With HSEsol, we obtain for V5Al3 [I-4m2] a computed E_gap of 0.00 eV.
With N12, we obtain for Ge2Ni2Pd4Si [Amm2, No. 38] a computed E_gap of 0.00 eV.
With r2SCAN, we obtain for MgSnF6 [P4/mmm] a computed E_gap of 0.00 eV.
Calculations on hexagonal diamond Si with TASK yield a computed E_gap of 0.84 eV. When it is measured, the optical gap is 1.2 eV (4H, single crystal).
Calculations on a film, in (100) orientation, of Fe4Ni5Pd4 (~9 Å thick, indexed on the ordered crystal's axes, outermost Fe replaced by Co) with HSE06 yield a computed E_gap of 0.00 eV.
With HSE06, we obtain for a (11-20) film of Cs2KI3 (about 10 Å thick ({110} on the underlying cubic axes), with Na for the outermost Cs) a computed E_gap of 3.95 eV.
With HSE06, we obtain for the (001) facet of Cl6K2Pu [C2/m, No. 12] (d_slab = 12.0 Å) a computed E_gap of 3.11 eV.
With TASK, we obtain for the (10-10) surface of NaSrBi [P-62m] (14.4 Å film) a computed E_gap of 1.68 eV.
With PBEsol, we obtain for the (010) facet of GeRb2Zn [Cmcm, No. 63] (d_slab = 11.8 Å) a computed E_gap of 0.00 eV.
With HSE06, we obtain for the (11-20) facet of CN3Nb3Ti [R3m, No. 160] (d_slab = 7.7 Å) a computed E_gap of 0.00 eV.
Calculations on a film, in (101) orientation, of TiZn3Zr2 (around 12 Å thick, {310} surface in the parent cubic setting) with HSEsol yield a computed E_gap of 0.00 eV.
Calculations on the (110) facet of In3Se4 [C2/m, No. 12] (d_slab = 3.8 Å) with r2SCAN+SOC (remark: doubtful: a missing or small moment may come from starting with too little spin, or none) yield a computed E_gap of 0.00 eV. Experiment gives In3Se4 (phase not stated) an optical gap of 0.55 eV (approximate, self-doped n-type).
With vdW-DF-C09, we obtain for the (001) facet of B3Nb2 [Cmcm, No. 63] (d_slab = 6.2 Å) a computed E_gap of 0.00 eV.
Calculations on the (100) facet of PdTa3 [Cmmm, No. 65] (d_slab = 10.3 Å) with mTASK yield a computed E_gap of 0.00 eV.
Calculations on Mg4ZnSe5 [I-4m2] with HSE06 yield a computed E_gap of 3.27 eV.
With r2SCAN, we obtain for the (010) surface of sanguite (KCuCl3) [P21/c] (13.7 Å film) (remark: not the ground state) a computed E_gap of 1.09 eV.